Compound, Symmetry, System, Functional, Remark, Formation energy [eV]
GaAl₂N₂As, "P3m1, trigonal", "neutral arsenic monovacancy (V_As) (site 1 of 2), 48-atom host supercell, chemical potentials taken from the elemental phases", r2SCAN, -, -0.6
Mo₃Ge₄Si₂, "C2/m, monoclinic", "neutral molybdenum monovacancy (V_Mo) (next to 5 Ge and 5 Si), 27-atom host supercell, chemical potentials taken from the elemental phases", optB88-vdW, doubtful: it includes the strain energy of another functional's geometry, 2.5
NbVI₆, "P-31m, trigonal", "neutral hydrogen at an interstitial site (Hᵢ), 24-atom host supercell, chemical potentials taken from the elemental phases", HSE06+D3(BJ), doubtful: it includes the strain energy of another functional's geometry, 2.1
ZrPtS₃Se, "P3m1, trigonal", "neutral zirconium-on-platinum antisite (Zr_Pt), 24-atom host supercell, chemical potentials taken from the elemental phases", r2SCAN+D3(BJ), -, -2.9
Ir₃Ni, "P-6m2, hexagonal", "neutral nickel-on-iridium antisite (Ni_Ir) (next to 12 Ir), 36-atom host supercell, Ir-rich regime", r2SCAN, -, -0.4
SrPd₂In, "P6₃/mmc, hexagonal", "neutral argon at an interstitial site (Arᵢ), 32-atom host supercell, chemical potentials taken from the elemental phases", r2SCAN+SOC, doubtful: it includes the strain energy of another functional's geometry, 2.3
La₂RhPtP₂, "P3m1, trigonal", "neutral rhodium monovacancy (V_Rh), 54-atom host supercell, chemical potentials taken from the elemental phases", r2SCAN, -, 1.0
NbPt₆Sn, "P4/mmm, tetragonal", "neutral tin monovacancy (V_Sn), 32-atom host supercell, chemical potentials taken from the elemental phases", PET-MAD-S 1.6 (machine-learned potential), -, 1.4